Computed values

Formula, Symmetry, Method, Result
Sc₄RhIr₂Ga, R3̄m, r2SCAN meta-GGA, V_zz(Rh) 0.35 ×10²¹ V/m²; quadrupole asymmetry parameter for rhodium 0.00; V_zz(Ga) -0.26 ×10²¹ V/m²; quadrupole asymmetry parameter for gallium 0.00; absolute value of eQV_zz/h at the gallium nucleus 1.09 MHz; highest-frequency Ga NQR line 0.546 MHz
Ti₃ZnC₂, P6₃/mmc, r2SCAN meta-GGA, V_zz(Zn) -10.2 ×10²¹ V/m²; quadrupole asymmetry parameter for zinc 0.00; absolute value of eQV_zz/h at the zinc nucleus 30.1 MHz; highest-frequency Zn NQR line 9.04 MHz; V_zz(C) 0.36 ×10²¹ V/m²; quadrupole asymmetry parameter for carbon 0.00